DFT results

compound & case & functional & remark & ionization potential [eV] \\
\hline
BiTeI & Si-on-Bi substitution in a sheet, under +0.75% of biaxial strain in its plane, 8.33% Si & PBE+D3(BJ) & doubtful & 5.20 \\